[HSE06 on r2SCAN geometries] a-Ga-Zn-O (cation ratio Ga:Zn = 1:1), O atom (bonded to 2 Ga and 1 Zn at 1.85 to 2.03 Å), melt-quench model no. 4, without defects (remark: such values missed their lab check; a learned potential made the glass): ¹⁷O C_Q = 3.39 MHz
[HSE06 on r2SCAN geometries] amorphous InGaZnO_x (In/Ga/Zn molar ratio 1/1/2), O atom (of a hydroxyl; neighbours Ga at 1.90 Å (which has 4 O), In at 2.22 Å (6 O), In at 2.47 Å (6 O); H at 1.038 Å; 1.04 Å from the defect) at interstitial H (charge -1; as a hydroxyl; nearest metals Ga at 2.3 Å, Ga at 2.4 Å, In at 2.8 Å, In at 2.8 Å and Zn at 2.9 Å) (remark: such values missed their lab check; a learned potential made the glass; it may ionize in a larger cell; metals trap two of the electrons, and in HSE06 such forms are almost never as stable as charge +1; includes a lasting rearrangement of the glass): ¹⁷O C_Q = 4.20 MHz, electric field gradient asymmetry parameter = 0.19
[HSE06 on r2SCAN geometries] a-In-Zn-O (cation ratio In:Zn = 1:2), O atom (bonded to 2 In and 2 Zn; 3.19 Å from the defect) at an O vacancy holding one H (charge -1; as H on metal; the missing O was bonded to 3 Zn; nearest metals Zn at 1.7 Å, Zn at 1.7 Å, Zn at 2.8 Å, Zn at 3.1 Å and In at 3.1 Å) (remark: such values missed their lab check; a learned potential made the glass; it may ionize in a larger cell; metals trap two of the electrons, and in HSE06 such forms are almost never as stable as charge +1; includes a lasting rearrangement of the glass): ¹⁷O C_Q = 2.88 MHz
[r2SCAN] low-density non-crystalline InGaZnO4 (mass density 5.53 g/cm³), O atom (bonded to 1 Ga and 3 Zn; 3.76 Å from the defect) at interstitial H (charge +1; as a hydroxyl; nearest metals Ga at 2.3 Å, Zn at 2.4 Å, Zn at 2.5 Å, Zn at 2.5 Å and Ga at 2.9 Å) (remark: such values missed their lab check; a learned potential made the glass): ¹⁷O C_Q = 2.44 MHz, electric field gradient asymmetry parameter = 0.58
[HSE06 on r2SCAN geometries] amorphous In-Zn oxide (In:Zn = 5:1), O atom (bonded to 4 In; 3.44 Å from the defect) at interstitial H (charge -1; as a hydroxyl; nearest metals Zn at 2.6 Å, In at 2.6 Å, In at 2.7 Å, In at 2.8 Å and In at 2.8 Å) (remark: such values missed their lab check; a learned potential made the glass; it may ionize in a larger cell; metals trap two of the electrons, and in HSE06 such forms are almost never as stable as charge +1; includes a lasting rearrangement of the glass): ¹⁷O C_Q = -4.24 MHz
[r2SCAN] amorphous In-Ga-Zn oxide (In:Ga:Zn = 3:2:1), O atom (bonded to 1 In, 1 Ga and 1 Zn; 3.15 Å from the defect) at an O vacancy with one H 2.9 Å away (charge -1; as H on metal; the missing O was bonded to 1 In, 1 Ga and 2 Zn; the metals nearest to the vacant site are Ga at 1.7 Å, In at 1.9 Å, Zn at 2.2 Å, Zn at 2.3 Å and In at 3.6 Å) (remark: such values missed their lab check; a learned potential made the glass; it may ionize in a larger cell; metals trap two of the electrons, and in HSE06 such forms are almost never as stable as charge +1): ¹⁷O C_Q = 4.70 MHz, electric field gradient asymmetry parameter = 0.87
[HSE06 on r2SCAN geometries] amorphous InGaZnO_x (In/Ga/Zn molar ratio 2/3/1), O atom (bonded to 1 In, 2 Ga and 1 Zn; 3.40 Å from the defect) at interstitial H (charge +1; as a hydroxyl; nearest metals Ga at 2.6 Å, Ga at 2.6 Å, In at 2.7 Å, Zn at 2.8 Å and Ga at 2.8 Å) (remark: such values missed their lab check; a learned potential made the glass; includes a lasting rearrangement of the glass): ¹⁷O C_Q = 2.30 MHz
[LAK on r2SCAN geometries] a-Ga-Zn-O (cation ratio Ga:Zn = 5:1), O atom (bonded to 3 Ga; 3.93 Å from the defect) at an O vacancy (charge 0; the missing O was bonded to 3 Ga; nearest metals Ga at 1.5 Å, Ga at 1.6 Å, Ga at 2.1 Å, Ga at 3.6 Å and Ga at 3.7 Å) (remark: such values missed their lab check; a learned potential made the glass; the sign means little, as η is near 1): ¹⁷O C_Q = -4.14 MHz
[HSE06 on r2SCAN geometries] amorphous InGaZnO_x (In/Ga/Zn molar ratio 2/1/3), O atom (bonded to 3 In; to 4 In without the defect; 3.70 Å from the defect) at interstitial H (charge +1; as a hydroxyl; nearest metals Zn at 2.4 Å, Zn at 2.5 Å, In at 2.5 Å, Ga at 2.7 Å and In at 2.7 Å) (remark: such values missed their lab check; a learned potential made the glass; includes a lasting rearrangement of the glass): ¹⁷O C_Q = 4.86 MHz
[r2SCAN] amorphous InGaZnO_x (In/Ga/Zn molar ratio 3/1/1), O atom (bonded to 3 In; to 4 In without the defect; 3.63 Å from the defect) at interstitial H (charge -1; as a hydroxyl; nearest metals Ga at 2.6 Å, Ga at 2.7 Å, In at 2.7 Å, In at 2.8 Å and In at 3.2 Å) (remark: such values missed their lab check; a learned potential made the glass; metals trap two of the electrons, and in HSE06 such forms are almost never as stable as charge +1): ¹⁷O C_Q = 3.54 MHz, electric field gradient asymmetry parameter = 0.33
[HSE06 on r2SCAN geometries] Ga2O3 (amorphous), O atom (bonded to 3 Ga; 3.20 Å from the defect) at an O vacancy holding two H (charge 0; as two H on metals; the missing O was bonded to 3 Ga; nearest metals Ga at 1.7 Å, Ga at 2.1 Å, Ga at 2.9 Å, Ga at 3.2 Å and Ga at 3.5 Å) (remark: such values missed their lab check; a learned potential made the glass): ¹⁷O C_Q = 5.92 MHz
[r2SCAN] amorphous InGaZnO_x (In/Ga/Zn molar ratio 1/3/2), O atom (bonded to 1 Ga and 2 Zn at 1.83 to 1.92 Å), melt-quench model no. 6, without defects (remark: such values missed their lab check; a learned potential made the glass): ¹⁷O C_Q = 4.28 MHz, electric field gradient asymmetry parameter = 0.81
[HSE06 on r2SCAN geometries] amorphous In-Ga oxide (In:Ga = 1:1), O atom (bonded to 2 In and 1 Ga at 1.87 to 2.13 Å), defect-free, quenched sample 7 (remark: such values missed their lab check; a learned potential made the glass): ¹⁷O C_Q = 4.56 MHz
[r2SCAN] amorphous In-Ga oxide (In:Ga = 2:1), O atom (of a hydroxyl; neighbours In at 2.24 Å (which has 5 O), In at 2.29 Å (6 O), In at 2.37 Å (6 O); H at 0.982 Å; 0.98 Å from the defect) at interstitial H (charge -1; as a hydroxyl; nearest metals In at 2.4 Å, In at 2.5 Å, In at 2.5 Å, In at 2.9 Å and Ga at 3.2 Å) (remark: such values missed their lab check; a learned potential made the glass; it may ionize in a larger cell; metals trap two of the electrons, and in HSE06 such forms are almost never as stable as charge +1; includes a lasting rearrangement of the glass; the sign means little, as η is near 1): ¹⁷O C_Q = 4.57 MHz, electric field gradient asymmetry parameter = 0.95
[LAK on r2SCAN geometries] a-Ga-Zn-O (cation ratio Ga:Zn = 2:1), O atom (bonded to 2 Ga and 1 Zn; 3.11 Å from the defect) at interstitial H (charge -1; as a hydroxyl; nearest metals Ga at 2.5 Å, Zn at 2.6 Å, Ga at 2.7 Å, Zn at 2.7 Å and Zn at 2.9 Å) (remark: such values missed their lab check; a learned potential made the glass; metals trap two of the electrons; includes a lasting rearrangement of the glass): ¹⁷O C_Q = 4.79 MHz
[LAK on r2SCAN geometries] amorphous InGaZnO_x (In/Ga/Zn molar ratio 1/4/1), O atom (bonded to 2 Ga and 1 Zn; 3.03 Å from the defect) at an O vacancy holding two H (charge +2; as one H on metal and a hydroxyl; the missing O was bonded to 1 In, 1 Ga and 2 Zn; nearest metals Zn at 1.9 Å, Zn at 2.0 Å, Ga at 2.2 Å, In at 2.4 Å and Ga at 3.5 Å) (remark: such values missed their lab check; a learned potential made the glass; the structure isn't a minimum in HSE06): ¹⁷O C_Q = 3.53 MHz